Calculated properties

- monoclinic tin hexathiohypodiphosphate (Sn₂P₂S₆) [#7]: r2SCAN ε_inf 6.52, lowest zone-center optical phonon frequency 32 cm⁻¹, ω_max(Γ) with LO–TO splitting 612 cm⁻¹